Simulation summary

Formula & Symmetry & Case & Theory & Remark & Substitution energy E$_{sub}$ [eV] \\
\hline
Be1 Hg3 Te4 & I-42m & Cd at the Hg position (site 2 of 2), site fraction 1/12 & GGA-PBEsol & - & -0.5 \\
Mg2TiIr5B2 & P4/mbm & C substituting for B, 1 in 8 & HSE & doubtful & 2.3 \\
Ti2Ta2C3 & P-1 & Sc substituting for Ta, 1 in 8 & r²SCAN & - & -0.1 \\
TaVRh6 & P4/mmm & Hf substituting for Ta, 1 in 4 & r²SCAN & doubtful & -0.6 \\